InAl5P6 in C222 by optPBE-vdW (remark: doubtful) => electron effective mass m* 0.36 m_0
monoclinic InBiO4 in P2/c, +1.5% biaxial strain in the (001) plane by DFT-PBEsol => lowest optical phonon frequency at Γ (imaginary shown as negative) 99.39 cm⁻¹